Task: estimate the GGA-PBEsol result for Mg<sub>3</sub>N<sub>3</sub>V (Cmcm, no. 63) (remark: doubtful).
Answer: hole effective mass (harmonic mean over directions) 0.210 mₑ

Task: estimate the GGA-PBEsol result for CaZn5O6 (P3m1).
Answer: hole effective mass (harmonic mean over directions) 0.776 mₑ

Task: estimate the GGA-PBEsol result for InGaZnO4 (R3m).
Answer: hole effective mass (harmonic mean over directions) 0.962 mₑ

Task: estimate the GGA-PBEsol result for Mg2BVO6 (R3) (remark: doubtful).
Answer: hole effective mass (harmonic mean over directions) 2.538 mₑ

Task: estimate the r²SCAN result for marcasite-type RuP2 (Pnnm) (+3% uniaxial strain along [100]).
Answer: hole effective mass (harmonic mean over directions) 0.259 mₑ and axial stress under uniaxial loading (tensile positive) 10.21 GPa

Task: estimate the GGA-PBEsol result for ordered PbHgS<sub>1.5</sub>Se<sub>0.5</sub> (P3m1, no. 156) (remark: doubtful: the gap is so narrow that the bands may be inverted).
Answer: hole effective mass (harmonic mean over directions) 0.183 mₑ

Task: estimate the GGA-PBEsol result for ordered Mg<sub>0.6</sub>Cd<sub>0.4</sub>O (I4/mmm, no. 139) (+2.4% (100) biaxial strain, out-of-plane dimension fixed) (remark: doubtful).
Answer: hole effective mass (harmonic mean over directions) 0.685 mₑ

Q: What does GGA-PBE give for Cl<sub>5</sub>INa<sub>6</sub> (Cmmm, no. 65) (+1% (001) biaxial strain) (remark: doubtful)?
A: The hole effective mass (harmonic mean over directions) is 1.311 mₑ.

Task: estimate the GGA-PBE result for HfCl4 (P2/c) (remark: doubtful).
Answer: hole effective mass (harmonic mean over directions) 1.764 mₑ

Task: estimate the GLLB-SC result for AlAs<sub>3</sub>Ga<sub>2</sub> (Imm2, no. 44) (+4.5% (001) biaxial strain).
Answer: hole effective mass (harmonic mean over directions) 0.115 mₑ

Q: What does PBE+D3(BJ) give for TiSn2S3Se3 (P3m1) (remark: doubtful: the gap is so narrow that the bands may be inverted)?
A: The hole effective mass (harmonic mean over directions) is 0.180 mₑ.

Q: What does GGA-PBEsol give for Ca<sub>3</sub>SeSi (Imma, no. 74) (-2% (001) biaxial strain)?
A: The hole effective mass (harmonic mean over directions) is 0.565 mₑ, the strain energy is 3.283 meV atom⁻¹ and the mean in-plane stress σ<sub>∥</sub> (positive = tensile) is -0.907 GPa.

Q: What does PW91 give for InLaO<sub>4</sub>Sr (I4mm, no. 107)?
A: The hole effective mass (harmonic mean over directions) is 0.726 mₑ.

Task: estimate the r²SCAN result for GaAl3Sb4 (Cc).
Answer: hole effective mass (harmonic mean over directions) 0.162 mₑ

Task: estimate the GGA-PBEsol result for Mn<sub>2</sub>MoO<sub>7</sub>Si (Cm, no. 8).
Answer: hole effective mass (harmonic mean over directions) 1.381 mₑ and maximum site-projected spin moment 4.294 μ_B

Task: estimate the r²SCAN result for Cl<sub>8</sub>Hf<sub>3</sub>Na<sub>2</sub> (R3m, no. 160) (+4.5% (11-20) biaxial strain, out-of-plane dimension fixed) (remark: doubtful).
Answer: hole effective mass (harmonic mean over directions) 2.323 mₑ and strain energy 19.91 meV atom⁻¹

Task: estimate the DFT-LDA result for Mo2SSe3 (P3m1).
Answer: hole effective mass (harmonic mean over directions) 0.935 mₑ

Q: What does r²SCAN give for HfZr3Se8 (P-4m2)?
A: The hole effective mass (harmonic mean over directions) is 0.318 mₑ.

Task: estimate the revPBE result for cubic BaTiO3 (Pm-3m) (remark: doubtful).
Answer: hole effective mass (harmonic mean over directions) 1.238 mₑ

Q: What does GGA-PBEsol give for O<sub>2</sub>Si (Pna2<sub>1</sub>, no. 33) (+1.5% [100]/[010] shear strain) (remark: doubtful)?
A: The hole effective mass (harmonic mean over directions) is 2.774 mₑ.

Task: estimate the vdW-DF-cx result for ordered Hf<sub>0.25</sub>Zr<sub>0.75</sub>O<sub>2</sub> (P-4m2, no. 115) (remark: doubtful).
Answer: hole effective mass (harmonic mean over directions) 1.253 mₑ

Task: estimate the vdW-DF-C09 result for MgLaLuSe4 (I4mm).
Answer: hole effective mass (harmonic mean over directions) 0.602 mₑ

Q: What does WC give for ordered Ga<sub>0.5</sub>Al<sub>0.5</sub>P<sub>0.5</sub>As<sub>0.5</sub> (Pmm2, no. 25) (uniaxial [010] strain of -0.8%)?
A: The hole effective mass (harmonic mean over directions) is 0.212 mₑ.

Q: What does GGA-PBEsol give for ordered Na<sub>2</sub>S<sub>0.5</sub>Se<sub>0.5</sub> (P4/mmm, no. 123) (+2% (001) biaxial strain, out-of-plane dimension fixed) (remark: doubtful)?
A: The hole effective mass (harmonic mean over directions) is 0.825 mₑ.